DFT results

With PBEsol, we obtain for Mg5 S6 Zn1 (C2/m) (-2% uniaxial strain parallel to [100]) a computed smallest direct gap of 2.109 eV.
With r²SCAN, we obtain for Ag2 Bi1 Cu1 (P3m1) (at a pressure of 2.5 GPa) a volume of 19 Å³ per atom.
With LDA, we obtain for Fe2 Hf1 O6 Ti1 (R3) (at a pressure of 4.5 GPa) a change in volume of -5.705 %.
Calculations on ordered Ge₀.₇₅Si₀.₂₅ (P3̄m1) (+1.6% uniaxial strain parallel to [0001]) with PET-OMAD-S (machine-learned potential) yield a volume of 22 Å³ per atom.
With r²SCAN, we obtain for WTi3O8 (C2/m) (-1% biaxial strain in the (001) plane) a largest spin moment on one atom of 0.826 μB, an energy relative to the unstrained cell of 2.203 meV/atom and a mean in-plane stress, positive in tension of -2.835 GPa.
With r²SCAN, we obtain for Al1 C2 Mo3 (P6₃/mmc) (-2.4% isotropic strain within the (0001) plane) a volume of 12 Å³ per atom.
Calculations on Pd1 Pt1 Si2 Ti2 (Pmn2₁) (-2.4% uniaxial strain parallel to [001]) with PBE yield an energy relative to the unstrained cell of 7.542 meV/atom and a uniaxial stress, positive in tension of -6.741 GPa.
With PBE, we obtain for Hf2GeTiO8 (P-42m) a formation energy of -2.9 eV per atom.
With PBEsol, we obtain for ordered Ge₀.₅Sn₀.₅O₂ (P6₃mc) (cell parameters taken from GeTiO₄) a computed band gap of 3.0 eV.
Calculations on C2 Si1 Ta1 (P3m1) (-3.6% uniaxial strain parallel to [0001]) with PBEsol yield a lattice constant a of 3.249 Å, a lattice constant c of 10.49 Å, a density of 8.070 g/cm³, a mean distance to the nearest neighbour of 1.936 Å, a shortest distance from C to its first shell of neighbours of 1.841 Å and a longest distance from C to its first shell of neighbours of 2.116 Å.
With HSE06, we obtain for Al2 Ba1 Se6 Zr1 (I4̄2m) a computed band gap of 0.2 eV.
Calculations on Ge1 Si3 Sn2 (I4̄m2) with PBE yield a lowest optical phonon at the zone centre (negative if imaginary) of 64.71 cm⁻¹.